First-principles data

r2SCAN on HSE06 geometries gives a Cl substitutional on C next to a Ti substitutional on Si (Cl_C–Ti_Si) in 4H-carborundum (4H polytype, charge 0, spin 1/2, on the quasi-cubic site of C and the quasi-cubic site of Si, about Cs symmetry, nucleus: Si with 3 C at 1.82 to 1.84 Å and 1 Cl at 2.24 Å, 3.84 Å from the atom with the most spin, mean of 2 alike) (remark: the ground state is unsure; the isotropic part lacks core polarization) a ²⁹Si isotropic hf coupling (Axx + Ayy + Azz)/3 of -18.9 MHz and a ²⁹Si anisotropic hyperfine parameter b (with A∥ = a + 2b) of -1.67 MHz.
DD-PBE0 on HSE06 geometries gives the Te–vacancy pair (Te_Si–Va_Si) in Si (elemental silicon) (charge 0, spin 1, about C3v symmetry, nucleus: Si with 3 Si at 2.35 to 2.37 Å, with the most spin, mean of 3 alike) (remark: the ground state is unsure; the isotropic part lacks core polarization) a ²⁹Si isotropic hf coupling (Axx + Ayy + Azz)/3 of -182 MHz and a ²⁹Si anisotropic hyperfine parameter b (with A∥ = a + 2b) of -16.8 MHz.